{"formula": "carbon diselenide", "sg": "P42/mnm", "case": "at 0.5 GPa", "xc": "PBEsol+D3(BJ)", "conduction-band effective mass [m0]": 0.61}
{"formula": "C6H8Cl6Cu2N4", "sg": "P-1", "case": "-0.8% biaxial strain in the (001) plane", "xc": "r²SCAN+D3(BJ)", "remark": "not the ground state; doubtful", "conduction-band effective mass [m0]": 2.85}
{"formula": "ordered In0.5Al1.5S0.5Te2.5", "sg": "Cm", "xc": "rMS-RPBEl", "remark": "doubtful", "conduction-band effective mass [m0]": 0.31}
{"formula": "ordered Cd2Ge0.5Si0.5O4", "sg": "P2/m", "case": "on the lattice of Cd4SnSiO8", "xc": "DFT (r2SCAN)", "conduction-band effective mass [m0]": 0.18}
{"formula": "C14H16N2Se6", "sg": "P-1", "case": "at 4 GPa", "xc": "rSCAN", "conduction-band effective mass [m0]": 1.43}
{"formula": "Rb2TiWN4", "sg": "I-4", "xc": "WC", "conduction-band effective mass [m0]": 0.58}
{"formula": "C2H6Cd", "sg": "P21/c", "xc": "DFT (LDA)", "conduction-band effective mass [m0]": 0.90}
{"formula": "Bi3SbV4O16", "sg": "P2", "case": "-1.6% biaxial strain in the (100) plane", "xc": "DFT (r2SCAN)", "conduction-band effective mass [m0]": 1.52}
{"formula": "hafnium germanate", "sg": "I41/amd", "xc": "PBEsol+U", "conduction-band effective mass [m0]": 0.44}
{"formula": "BeMg2Te2Se", "sg": "Cm", "xc": "DFT (PBEsol)", "conduction-band effective mass [m0]": 0.22}
{"formula": "InB3N2As2", "sg": "Pmm2", "xc": "r²SCAN+D3(BJ)", "conduction-band effective mass [m0]": 0.10}
{"formula": "PbBeZn2S4", "sg": "P3m1", "case": "on the lattice of PbBeZn2Se4", "xc": "HLE17", "conduction-band effective mass [m0]": 1.28}